Calculated properties

RhNaCs₂Cl₆ (Fm-3m) by r2SCAN+rVV10 -> electron effective mass m* 0.86 m₀
Rb3WH7 (Fmm2) by DFT (r2SCAN) -> electron effective mass m* 2.00 m₀
NaU3O8 (P-62m) by r2SCAN+U -> electron effective mass m* 4.70 m₀
ScYRbBr₆ (P-31c) by r2SCAN+rVV10 -> electron effective mass m* 5.00 m₀